Simulation summary

Compound & Symmetry & System & Functional & Remark & Surface energy σ [J/m2] \\
\hline
potassium aluminum molybdenum oxide (KAlMo₂O₈) & P-3m1 & (10-10) surface, 4.9 Å slab & r2SCAN & - & 2.25 \\
intermetallic CoFe & Cmmm & (0 1 0) surface, 8.1 Å slab & PET-OMat-S (machine-learned potential) & - & 2.30 \\
hexagonal Na3Bi & P63/mmc & (0001) surface, 5.6 Å film & PBEsol & - & 0.34 \\
scandium gallium oxide (ScGaO₃) & R3c & (11-20) surface, 10.5 Å slab & PBE & - & 1.28 \\
strontium tin sulfide (SrSnS₂) & P2₁/c & (0 1 0) surface, 17.5 Å slab & rSCAN & doubtful: it includes the strain energy of another functional's geometry & 0.28 \\
iron nickel boride (FeNiB) & Ima2 & (0 1 0) surface, 7.5 Å slab & PBEsol & - & 3.21 \\
HfTiSi2 & P21/m & (010) surface, 9.3 Å film & r2SCAN & doubtful: it includes the strain energy of another functional's geometry & 1.92 \\
Al₂PAs & R3m & (11-20) surface, 13.8 Å slab & PBEsol & - & 0.89 \\